[r2SCAN+rVV10] Be-Ti co-doped wurtzite GaN with 16.7% Be and 16.7% Ti on the cation sites, stress-free, Ga32Be8Ti8N48 SQS supercell, one configuration (remark: not checked against measurements): kt^2 = 3.6 %
[r2SCAN] wurtzite AlN with Ca on 8.33% of the cation sites and Hf on 8.33% of the cation sites, (0001) film at +3% biaxial strain, one quasi-random Al40Ca4Hf4N48 cell (remark: the same calculation in r2SCAN+rVV10 missed its lab check): kt^2 = 20.3 %